{"compound": "AuGeAs", "space_group": "P3m1, #156", "method": "optB86b-vdW", "density of states within about 0.2 eV of the Fermi energy [states/eV per atom]": 0.463, "avg. Fermi velocity v_F [10⁵ m/s]": 9.714}
{"compound": "ZrVS4", "space_group": "Cm", "method": "HSE06+D3(BJ)", "density of states within about 0.2 eV of the Fermi energy [states/eV per atom]": 0.143, "DOS spin polarization near E_F [%]": 87.77, "Voigt–Reuss–Hill shear modulus [GPa]": 29.04, "E_VRH [GPa]": 72.85, "maximum local spin moment [μB]": 1.045, "ν_H": 0.254}
{"compound": "ZrHfCSb", "space_group": "P6₃mc, #186", "method": "DFT-HSE06", "density of states within about 0.2 eV of the Fermi energy [states/eV per atom]": 0.392}
{"compound": "TaZrTiSe₆", "space_group": "P3m1, #156", "system": "biaxially strained by -0.75% in the (0001) plane", "method": "SCAN", "density of states within about 0.2 eV of the Fermi energy [states/eV per atom]": 0.361}
{"compound": "L12 Co₃Ta", "space_group": "Pm3̄m, #221", "system": "biaxially strained by +1.5% in the (001) plane", "method": "vdW-DF-cx", "density of states within about 0.2 eV of the Fermi energy [states/eV per atom]": 1.012, "avg. Fermi velocity v_F [10⁵ m/s]": 2.472, "strain energy E_s [meV per atom]": 6.359, "⟨σ_∥⟩ (tension positive) [GPa]": 5.743}
{"compound": "YAl₂", "space_group": "I4/mmm, #139", "method": "SCAN+rVV10", "density of states within about 0.2 eV of the Fermi energy [states/eV per atom]": 0.699}
{"compound": "OsLaSi₃", "space_group": "I4mm, #107", "system": "biaxially strained by -2% in the (001) plane", "method": "SCAN", "density of states within about 0.2 eV of the Fermi energy [states/eV per atom]": 0.348, "strain energy E_s [meV per atom]": 10.82, "⟨σ_∥⟩ (tension positive) [GPa]": -4.943}
{"compound": "VCaO₂", "space_group": "R3̄m, #166", "method": "DFT (LDA)", "remark": "not the ground state", "density of states within about 0.2 eV of the Fermi energy [states/eV per atom]": 0.936, "avg. Fermi velocity v_F [10⁵ m/s]": 1.725, "DOS spin polarization near E_F [%]": 56.14, "maximum local spin moment [μB]": 1.311}
{"compound": "WNbVC₃", "space_group": "I4mm, #107", "system": "+0.5% uniaxial strain parallel to [100]", "method": "WC", "density of states within about 0.2 eV of the Fermi energy [states/eV per atom]": 0.479}
{"compound": "CdNiCo₂N", "space_group": "P4/mmm, #123", "system": "lattice fixed to that of Co₂NiZnN", "method": "DFT (LDA)", "density of states within about 0.2 eV of the Fermi energy [states/eV per atom]": 1.027, "DOS spin polarization near E_F [%]": -6.65, "maximum local spin moment [μB]": 0.501}
{"compound": "In₂Au₄SbBi", "space_group": "Fmmm, #69", "method": "DFT-HSE06", "remark": "doubtful: it relaxed to a cell whose proportions differ from the given one's by over 8%", "density of states within about 0.2 eV of the Fermi energy [states/eV per atom]": 0.327}
{"compound": "AlTi₂N", "space_group": "P6₃/mmc, #194", "system": "biaxially strained by +1% in the (0001) plane", "method": "DFT (LDA)", "density of states within about 0.2 eV of the Fermi energy [states/eV per atom]": 0.476, "strain energy E_s [meV per atom]": 2.698, "⟨σ_∥⟩ (tension positive) [GPa]": 3.468}
{"compound": "ZnHfBi", "space_group": "P4/nmm", "method": "DFT-HSE06", "density of states within about 0.2 eV of the Fermi energy [states/eV per atom]": 0.397}
{"compound": "C15 Ru₂La", "space_group": "Fd3̄m, #227", "method": "PBEsol+SOC", "density of states within about 0.2 eV of the Fermi energy [states/eV per atom]": 1.474}
{"compound": "Al₄Pt₅Hf", "space_group": "P4/mmm, #123", "method": "DFT-PBEsol", "density of states within about 0.2 eV of the Fermi energy [states/eV per atom]": 0.427}
{"compound": "HfScMg", "space_group": "P4/nmm, #129", "method": "DFT-r2SCAN", "density of states within about 0.2 eV of the Fermi energy [states/eV per atom]": 0.873, "direction-averaged Drude plasma frequency [eV]": 3.229, "ω_p (basal plane) [eV]": 3.751, "intraband plasma energy for polarisation parallel to the c axis [eV]": 1.770, "direction-averaged ρλ [10⁻¹⁶ Ω m²]": 19.41, "basal-plane resistivity scaling figure of merit (ρ_0λ) [10⁻¹⁶ Ω m²]": 14.24}
{"compound": "MnZr₃O", "space_group": "Pm3̄m, #221", "system": "-3% uniaxial strain parallel to [110]", "method": "PBEsol+U", "density of states within about 0.2 eV of the Fermi energy [states/eV per atom]": 0.946, "DOS spin polarization near E_F [%]": -30.63, "maximum local spin moment [μB]": 4.277}
{"compound": "PtGaSi", "space_group": "F-43m", "method": "SG4", "density of states within about 0.2 eV of the Fermi energy [states/eV per atom]": 0.340, "avg. Fermi velocity v_F [10⁵ m/s]": 9.180, "Voigt–Reuss–Hill shear modulus [GPa]": 22.92, "E_VRH [GPa]": 65.46, "C11 [GPa]": 174.2, "C12 [GPa]": 140.8}
{"compound": "In5N3Sb2", "space_group": "R-3m", "method": "HISS", "density of states within about 0.2 eV of the Fermi energy [states/eV per atom]": 0.224}
{"compound": "RhMn₂Ge", "space_group": "P4/mmm, #123", "method": "DFT-PBEsol", "density of states within about 0.2 eV of the Fermi energy [states/eV per atom]": 0.669, "avg. Fermi velocity v_F [10⁵ m/s]": 2.719, "DOS spin polarization near E_F [%]": -24.62, "Voigt–Reuss–Hill shear modulus [GPa]": 86.92, "E_VRH [GPa]": 228.0, "C11 [GPa]": 270.5}
{"compound": "PtV₃GeSi₃", "space_group": "P4mm, #99", "method": "DFT-PBEsol", "density of states within about 0.2 eV of the Fermi energy [states/eV per atom]": 0.795}
{"compound": "Ni₅Fe₄", "space_group": "I4/mmm, #139", "method": "DFT-r2SCAN", "density of states within about 0.2 eV of the Fermi energy [states/eV per atom]": 0.872, "DOS spin polarization near E_F [%]": -68.64, "maximum local spin moment [μB]": 3.051}
{"compound": "stannite copper manganese tin selenide", "space_group": "I4̄2m, #121", "system": "+2% (001) biaxial strain, out-of-plane dimension fixed", "method": "DFT (LDA)", "density of states within about 0.2 eV of the Fermi energy [states/eV per atom]": 0.119, "DOS spin polarization near E_F [%]": 24.25, "maximum local spin moment [μB]": 4.616}
{"compound": "Ag₃Zr₂", "space_group": "P4/nmm, #129", "method": "MS-PBEl", "density of states within about 0.2 eV of the Fermi energy [states/eV per atom]": 0.599}
{"compound": "CoNi₃Nb₂", "space_group": "R3̄m, #166", "system": "at 2.5 GPa", "method": "DFT-PBEsol", "density of states within about 0.2 eV of the Fermi energy [states/eV per atom]": 1.533}
{"compound": "SnGeSi", "space_group": "P3m1", "system": "+2% biaxial strain in the (0001) plane, other dimensions held", "method": "DFT (LDA)", "density of states within about 0.2 eV of the Fermi energy [states/eV per atom]": 0.052}
{"compound": "TiMo3CN3", "space_group": "Pm-3m", "method": "DFT (LDA)", "density of states within about 0.2 eV of the Fermi energy [states/eV per atom]": 0.548}
{"compound": "AlLa₂Te", "space_group": "Cmcm, #63", "method": "r2SCAN+D4", "density of states within about 0.2 eV of the Fermi energy [states/eV per atom]": 0.692}
{"compound": "AgNb₈", "space_group": "I4/mmm, #139", "method": "DFT-PBEsol", "density of states within about 0.2 eV of the Fermi energy [states/eV per atom]": 0.954, "Voigt–Reuss–Hill shear modulus [GPa]": 44.02, "E_VRH [GPa]": 122.0, "C11 [GPa]": 230.1, "C12 [GPa]": 168.6, "C13 [GPa]": 138.1}
{"compound": "SnTiS₂Se₂", "space_group": "Pm, #6", "system": "at 6 GPa", "method": "DFT-r2SCAN", "density of states within about 0.2 eV of the Fermi energy [states/eV per atom]": 0.195}
{"compound": "GaTi₂B₆", "space_group": "R3̄m, #166", "method": "vdW-DF-cx+SOC", "density of states within about 0.2 eV of the Fermi energy [states/eV per atom]": 0.202}
{"compound": "ZnCuAuBa", "space_group": "R3m, #160", "method": "DFT-r2SCAN", "density of states within about 0.2 eV of the Fermi energy [states/eV per atom]": 0.503, "avg. Fermi velocity v_F [10⁵ m/s]": 5.966, "direction-averaged Drude plasma frequency [eV]": 5.142, "ω_p (basal plane) [eV]": 5.885, "intraband plasma energy for polarisation parallel to the c axis [eV]": 3.169, "direction-averaged ρλ [10⁻¹⁶ Ω m²]": 14.08}